Simulation summary

Task: estimate the r2SCAN+rVV10 result for trigonal ScInTe3 [P3m1, #156].
Answer: ΔE_f -0.91 eV atom⁻¹